DFT results

With ωB97M-V//ωB97X-D3(BJ), we obtain for the gas-phase dissociation 2-C5F8 → CF3CCCF2CF2 + F (parent molecule: octafluoro-2-pentyne) (remark: not checked against measurements) a bond dissociation energy at 0 K of 5.35 eV.

With PBE0-D3(BJ)/SMD//B3LYP-D4, we obtain for the aqueous HF + SiF3(OB(OH)2) reaction that gives SiF4 + B(OH)3 (undissociated species, c = 1 mol/L, pure H2O as implicit solvent only) (remark: ωB97M-V favors borates' fluorination far too much, to judge by measurements; the continuum hydrates HF too weakly) a Gibbs energy of reaction at 25 °C of -26.2 kJ/mol.

With transition-state theory on HSE06-D3(BJ)//r2SCAN+rVV10, we obtain for dicarbonyl(cyclopentadienyl)cobalt adsorbed on amorphous Al2O3 with 7.2 OH per nm² (1.11 nm² cell, gas at 10 Pa) (remark: not checked against measurements; includes a surface proton's move; one patch of a glass that a learned potential made; the slab has a lower form) a log10 of the equilibrium fractional coverage by the intact molecule, ignoring reactions (250 °C) of -6.0.

Calculations on a C atom (in C5HF6O2; bonded to 3 F and C; one of 2 alike) of reacted hexafluoroacetylacetone (enol) (split into C5HF6O2 (on In and Zn) and H (on O)) on clean a-InGaZnO4 slab (surface coverage 0.86 nm⁻²) with PBEsol ΔSCF on r2SCAN+rVV10 geometries (remark: its lab check passed, but had no case like this; one small patch, and a learned potential made the glass; other products may be lower; less sure, as electrons probably drifted into a level that the hole pulls down) yield a core-level C 1s binding energy (from the vacuum level of the adsorbate-free surface, calibrated to one measured line) of 297.80 eV.

With rev-vdW-DF2, we obtain for the reaction CH3OH* + O* → CH3O* + OH* on Mo(111) (remark: not checked against measurements) a reaction energy (each species adsorbed separately) of -0.49 eV.

Calculations on W_Ga-H complex near the a-Al2O3/a-InGa3Zn2O8 interface (z = 0.6 Å into amorphous InGa3Zn2O8, with z = 0 at interface 1) with HISS (remark: one site in one model; a metastable level in HSE06; the glass itself may hold the carrier; the same calculation in HSE06 missed its lab check) yield a transition level above valence band of amorphous InGa3Zn2O8 (+2/+1) of 3.78 eV.

Calculations on the aqueous half-reaction [Mn(OH)3(H2O)3] + H⁺ + e⁻ ⇌ [Mn(OH)2(H2O)4] with PBE0-D3(BJ)/SMD//B3LYP-D4 with 12 explicit outer waters (remark: the method's mean absolute error on like measurements is 0.19 V) yield a standard reduction potential vs SHE of 0.82 V.

Calculations on (Sc_Al, V_N) defect pair at the 180° domain wall parallel to (10-10) in hexagonal wurtzite AlN (IDB* zigzag inversion boundary, net charge +1 on the defect, crystal coordinates (0.333, 0.667, 0) and (0.667, 0.333, 0) in the non-polar parent cell, defect density on the wall 1 per 93 Å², wall moving as a whole flat front) with r2SCAN+rVV10 (remark: not checked against measurements) yield a barrier for the same area of wall without the defect of 3.109 eV.

Calculations on the second transition state in the aqueous cleavage of the Si-Si bond of SiH2(OH)-SiH2OH (a cluster model of silicon) by HF2⁻ (3 further explicit waters, etchant at 1 mol/L, associative path; at this point: Si-Si breaks) with B3LYP-D4/C-PCM yield a Si-Si distance (bond to the leaving group) of 3.047 Å and a magnitude of the imaginary frequency of 114 cm-1.

Calculations on the reaction O-H* + Hf(NEtMe)4 → O-Hf(NEtMe)3* + HNEtMe (first ligand exchange) on hydroxylated m-HfO2(001) with 7.6 bridging OH groups per nm² (1.06 nm² supercell) with r2SCAN+rVV10 (remark: not checked against measurements) yield a reaction energy (from the separated reactants to the separated products) of -2.00 eV, a reaction energy (from the separated reactants to the separated products, at the best site found) of -2.85 eV, a reaction energy (from the separated reactants to the adsorbed products, before desorption) of -2.76 eV and a desorption energy of the gaseous product of 0.76 eV.

Calculations on F-decorated O vacancy near the interface of amorphous HfO2 on amorphous In2O3 (z = 1.3 Å into amorphous In2O3, with z = 0 at interface 1) with r²SCAN (remark: one site in one model; a nearby site is lower; a lower state of another sort isn't counted; a lower structure may be missing; not checked against measurements) yield a binding energy (positive if bound) relative to a free F atom (Fermi level at the VBM of amorphous In2O3) of 3.42 eV, a binding energy (positive if bound) relative to a free F atom (Fermi level at mid-gap of amorphous In2O3) of 3.98 eV and a binding energy (positive if bound) relative to a free F atom (Fermi level at the CBM of amorphous In2O3) of 4.54 eV.

Calculations on subsurface C migration toward the (10-10) surface of Ru (1.4 at./nm² of C, subsurface-to-surface migration between the most stable sites, starting depth up to 2.15 Å) with rev-vdW-DF2 + harmonic transition-state theory (remark: a lower route may have been missed) yield a log10 of the rate constant in s⁻¹ (200 °C) of 10.8, a log10 of the rate constant in s⁻¹ (300 °C) of 11.2 and a log10 of the rate constant in s⁻¹ (400 °C) of 11.4.

With ωB97X-D3(BJ), we obtain for gaseous CHFBr⁺ (singlet, cation of: bromofluoromethyl radical) a C-H distance of 1.094 Å, a C-F distance of 1.255 Å, a C-Br distance of 1.759 Å, a Br-C-F angle of 121 degrees, a Br-C-H angle of 123 degrees and a F-C-H angle of 116 degrees.

Calculations on In-substituted GaN in the layered hexagonal phase, kept flat, with In at 33.3% cation-site occupancy (epitaxially strained to the (0001) plane of the wurtzite phase at +1% biaxial strain, single Ga32In16N48 SQS) with HSE06 on r2SCAN+rVV10 geometries (remark: not checked against measurements) yield a highest filled level relative to the wurtzite film's (aligned at the anions) of -0.01 eV and a lowest empty level relative to the wurtzite film's (aligned at the anions) of 0.21 eV.

Calculations on the gas-phase reaction Al(CH3CH(CH2)CH3)2(hfac) → Al(CH3CH(CH2)CH3)2 + hfac (hfac: hexafluoroacetylacetonate) with a collision-limit estimate on ωB97M-V//PBE0-D3(BJ) with Lindemann falloff (remark: not checked against measurements) yield a log10 of an upper bound on the rate constant in s⁻¹ (300 °C, in 100 Pa of N2) of -32.2.

With r2SCAN on rescaled PBEsol geometries, we obtain for an unsupported (110) film with a thickness of 2.4 nm, made of intermetallic CoAl (space group Pm-3m, No. 221) (d = 12 ML, current parallel to [001], T = 300 K) (remark: not checked against measurements) a ballistic conductance per width of 14.9 G₀/nm, a ballistic conductance per cross-sectional area of 0.483 ×10¹⁵ S/m², a ratio to the bulk's ballistic conductance per area of 1.16 and a ratio to the bulk's conductivity (at the same constant relaxation time) of 0.885.

Calculations on a N2_i molecule in a-In-Ga-Zn-O at an In:Ga:Zn atomic ratio of 2:2:1 (average over void-adjacent sites, EF = EC, referenced to gas-phase N2) with HISS (remark: a learned potential made the glass; not checked against measurements; without dispersion) yield a formation energy (charge 0) of 1.08 eV.

Calculations on a double S vacancy on adjacent sites of the same plane in free-standing monolayer 1T-PtS2 with HSE06 (remark: not checked against measurements) yield a binding energy (positive if they attract) (between neutral defects) of -0.02 eV.

Calculations on the etch step (*O)Si(OH)3 + H2O(g) → *OH + Si(OH)4(g) (H2O breaking the last Si-O back bond, with a neighbouring group of the surface as the proton's relay; once the site has reacted with 1 H2O) on a-SiO2 with 4.1 OH/nm² (Si site, starting Si-O bonds (Å): 1.61, 1.62, 1.63, 1.64, cell 1.45 nm²) with HSE06-D3(BJ)//r2SCAN+rVV10 (remark: not checked against measurements; one patch of a glass that a learned potential made; one site of one small amorphous model; the surface is metastable, as it has a lower form) yield an adsorption energy before reaction (negative if bound) of -0.59 eV, a reaction energy (from the separated reactants to the separated products) of 0.85 eV, a reaction energy (from the separated reactants to the separated products, at the best site found) of 0.77 eV, a reaction energy (from the separated reactants to the adsorbed products, before desorption) of -0.47 eV and a desorption energy of the gaseous product of 1.32 eV.

Calculations on Ru on Si's site in 3C-SiC (space group F-43m) (neutral) with r2SCAN + T-matrix and Boltzmann transport (remark: this method missed its lab check; may not be converged in the phonon mesh) yield a lattice thermal conductivity at 300 K (1e17 defects/cm³) of 501 W/(m K), a lattice thermal conductivity at 300 K (1e18 defects/cm³) of 474 W/(m K), a lattice thermal conductivity at 300 K (1e19 defects/cm³) of 389 W/(m K) and a lattice thermal conductivity at 300 K (1e20 defects/cm³) of 223 W/(m K).

Calculations on the gas-phase reaction Hf(N(CH3)2)3Cp → Hf(N(CH3)2)2Cp + N(CH3)2 with RPBE//PBE0-D3(BJ) (remark: not checked against measurements) yield a reaction enthalpy at 298 K of 296.8 kJ/mol.

With r2SCAN-D4/SMD//B3LYP-D4, we obtain for aqueous-phase Si–O bond scission in the SiO2 model cluster Si(OSiH3)(OH)2-OSiH3 by H2O with the assistance of H2PO4⁻ (3 additional explicit water molecules, 1 M etchant, associative mechanism) (remark: this method missed its lab check) a Gibbs energy of the reactant complex relative to the separated reactants (25 °C) of 2.3 kJ/mol, a Gibbs energy of the first transition state relative to the separated reactants (Si-O forms, 25 °C) of 56.3 kJ/mol, a Gibbs energy of the first intermediate relative to the separated reactants (adduct, 25 °C) of 43.3 kJ/mol, a Gibbs energy of the second intermediate relative to the separated reactants (adduct, 25 °C) of 45.7 kJ/mol, a Gibbs energy of the third transition state relative to the separated reactants (Si-O breaks and H transfer, 25 °C) of 52.8 kJ/mol and a Gibbs energy of the product complex relative to the separated reactants (25 °C) of 17.2 kJ/mol.

With PBEsol ΔSCF on r2SCAN geometries, we obtain for an N atom (bonded to 1 H at 1.04 Å and 3 Ti at 2.15 to 2.29 Å; bonded to the added H; 2.1 Å into the electrode from the electrode's outer plane) at interstitial H (2.7 Å into the electrode from the electrode's outer plane) in a stack of m-phase HfO2(010) film between TiN(001) contacts with 3.7 added oxygen atoms per square nanometer (remark: atoms' shifts narrowly missed their lab check; one small model of the interface) a core-level N 1s binding-energy shift (relative to the same atom without the defect) of 0.58 eV, an initial-state part of the N 1s shift (relative to the same atom without the defect) of 0.26 eV and a final-state (screening) part of the N 1s shift (relative to the same atom without the defect) of 0.32 eV.

With r2SCAN ΔSCF on r2SCAN+rVV10 geometries, we obtain for a surface Zn atom (bonded to 4 O; 1.2 Å below the adsorbate-free surface's top heavy atom; one of 3 alike) beside the adsorbed product of the step O-H* + GaMe3 → O-GaMe2* + CH4 on hydroxylated wurtzite ZnO(0001) surface with 5.6 OH per nm² in bridge sites (surface coverage 0.92 nm⁻²) (remark: its lab check passed, but had no case like this; the slab has an unscreened polarization field; the slab's own field lowers the top's lines by roughly 0.2 eV against the substrate's; its calibration, in a metal, may not carry over; the product may have lower forms) a core-level Zn 2p3/2 binding energy (from the vacuum level of the adsorbate-free surface, calibrated to one measured line) of 1024.66 eV.

Calculations on an O vacancy near the interface of amorphous Al2O3 on amorphous InGaZnO4 (1.4 Å into the amorphous Al2O3 from interface 2, total charge +1, reaction: H in the O vacancy → the vacancy + H on a nearby anion) with r2SCAN + transition-state theory with a kT/h prefactor (remark: one path at one site in one model; not checked against measurements) yield a log10 of the zero-point-corrected forward rate per second (at 125 °C) of -18.0 and a log10 of the zero-point-corrected forward rate per second (at 400 °C) of -5.1.

With r2SCAN on HSE06 geometries, we obtain for Mn on Ga's site in wurtzite GaN (space group P63mc) (charge 0, spin 2, about C3v symmetry, nucleus: N with 3 Ga at 1.92 to 1.96 Å and 1 Mn at 2.00 Å, 2.0 Å from the atom with the most spin, mean of 3 alike) (remark: in a test radical the isotropic part was over 25% off the all-electron value) an isotropic ¹⁴N hyperfine coupling a of 3.80 MHz and an axial ¹⁴N hyperfine coupling b (A∥ = a + 2b) of -0.74 MHz.

With a collision-limit estimate on PBE0-D3(BJ), we obtain for the gas-phase reaction CoEt(CO)4 → Co(CO)4 + Et (remark: not checked against measurements) a log10 of an upper bound on the high-pressure rate constant in s⁻¹ (200 °C) of 4.6, a log10 of an upper bound on the high-pressure rate constant in s⁻¹ (300 °C) of 7.4 and a log10 of an upper bound on the high-pressure rate constant in s⁻¹ (400 °C) of 9.3.

With r2SCAN+rVV10, we obtain for a H_P center in In4AsP3 (space group P-43m, No. 215) (ordered alloy) a distance from the H atom to its nearest neighbour, In (charge +2) of 2.02 Å, a displacement of the H atom from the lattice site (charge +2) of 1.00 Å, a distance from the H atom to its nearest neighbour, In (charge 0) of 1.98 Å and a displacement of the H atom from the lattice site (charge 0) of 1.33 Å.

Calculations on the reaction SiMe3(NMe2) → C5H14NSi* + H* (by C-H scission; SiMe3(NMe2) = (dimethylamino)trimethylsilane) on pristine C54-TiSi2(001) (A = 1.57 nm², P = 10 Pa) with transition-state theory on rev-vdW-DF2//r2SCAN+rVV10 (remark: this method missed its lab check on sticking probabilities; the slab has a lower form) yield a log10 of the reaction probability per collision (250 °C) of -3.9.

With RPBE, we obtain for the Σ9 (111)/(-1-15)[1-10] asymmetric tilt grain boundary in rock-salt TiN (remark: not checked against measurements; a lower structure may exist) a work of separation of 1.96 J/m².

Calculations on gaseous ZnMe(OSiH3) (name: methyl(siloxo)zinc) with binary-encounter-Bethe (BEB) theory on Hartree-Fock orbitals with an ωB97M-V threshold (remark: not checked against measurements) yield a peak total electron-impact ionization cross section of 10.9 Å² and an electron energy at the peak of the ionization cross section of 80 eV.

Calculations on the reaction HfCl4 → HfCl4* (between the inhibitors) at a full inhibitor layer of aniline (bound by aniline + OH* → C6H6N* + H2O; 3.6 per nm²) on wurtzite-structure (B4) CoO(0001) with 5.7 bridging OH per nm², standing in for the native oxide of cobalt (A = 1.40 nm², P = 10 Pa) with transition-state theory on optB88-vdW//r2SCAN+rVV10 (remark: not checked against measurements; a lower path may exist; from a constrained structure, not a true saddle; the top may be a constrained point on the way into the layer; this method nearly closes the oxide's gap; with estimated vibrations) yield a log10 of the net rate per site in s⁻¹, ignoring competing reactions (150 °C) of -8.7, a log10 of the net rate per site in s⁻¹, ignoring competing reactions (250 °C) of -4.5 and a log10 of the net rate per site in s⁻¹, ignoring competing reactions (350 °C) of -1.9.